At the r2SCAN+rVV10 on rev-vdW-DF2 geometries level, an ordered monolayer of the amine C8H19N (R-NH2 → RNH2*, R = octyl) on (100) face of bare copper (grafting density 3.94 molecules/nm², 1 per simulation cell) (remark: this kind of calculation missed its lab check; such changes were mostly too negative) shows a work function shift relative to the uncoated surface of -2.44 eV. According to r2SCAN+rVV10 on rev-vdW-DF2 geometries, an ordered monolayer of the thiol C11H24OS (R-SH → RS* + H*, R = 11-hydroxyundecyl, H* on a surface anion) on clean monoclinic HfO2(001) (grafting density 3.79 molecules/nm², 1 per simulation cell) (remark: this kind of calculation missed its lab check; such changes were mostly too negative) has a coating-induced vacuum level shift without band bending of -0.96 eV. At the optB88-vdW on rev-vdW-DF2 geometries level, an ordered monolayer of the thiol C11H25NS (R-SH → RS* + ½ H2, R = 11-aminoundecyl) on (0001) face of bare ruthenium (grafting density 5.29 molecules/nm², 1 per simulation cell) (remark: this kind of calculation missed its lab check; such changes were mostly too negative; noisy by about 0.05 eV) shows a work function shift relative to the uncoated surface of -2.62 eV. At the optB88-vdW on rev-vdW-DF2 geometries level, an ordered monolayer of the phosphonic acid C12H27O3P (R-PO(OH)2 → RPO3H* + H*, R = dodecyl, H* on a surface anion) on clean (101) facet of anatase-phase TiO2 (grafting density 5.17 molecules/nm², 2 per simulation cell) (remark: this kind of calculation missed its lab check; such changes were mostly too negative; protons moved, so the layer isn't quite the equation's product) shows a coating-induced vacuum level shift without band bending of -1.43 eV. According to rev-vdW-DF2, an ordered monolayer of the alcohol C10H5F17O (R-OH → RO* + H*, R = 1H,1H,2H,2H-perfluorodecyl, H* on a surface anion) on clean alpha-Al2O3 (0001) (grafting density 2.56 molecules/nm², 1 per simulation cell) (remark: this kind of calculation missed its lab check; such changes were mostly too negative) has a coating-induced vacuum level shift without band bending of -0.22 eV. According to r2SCAN+rVV10 on rev-vdW-DF2 geometries, an ordered monolayer of the amine C12H27N (R-NH2 → RNH2*, R = dodecyl) on unfunctionalized TiN(100) (grafting density 3.74 molecules/nm², 1 per simulation cell) (remark: this kind of calculation missed its lab check; such changes were mostly too negative) has a work function shift relative to the uncoated surface of -1.60 eV. According to optB88-vdW on rev-vdW-DF2 geometries, an ordered monolayer of the aminosilane C16H21NSi (O-H* + R-SiMe2(NMe2) → O-SiMe2R* + HNMe2, R = biphenyl-4-yl) on (0001) surface of β-Si3N4 with OH and NH coverages of 6.0 and 6.0 nm⁻² (grafting density 2 molecules/nm², 1 per simulation cell) (remark: this kind of calculation missed its lab check; such changes were mostly too negative) has a coating-induced vacuum level shift without band bending of -1.20 eV. At the optB88-vdW on rev-vdW-DF2 geometries level, an ordered monolayer of the thiol C11H24OS (R-SH → RS* + H*, R = 11-hydroxyundecyl, H* on a surface anion) on bare Cu2O(111) (4.84 molecules per nm², 3 per cell) (remark: this kind of calculation missed its lab check; such changes were mostly too negative; a non-stoichiometric surface may be more stable; the molecules pull a cation off the surface, and may etch it) shows a coating-induced vacuum level shift without band bending of -0.59 eV.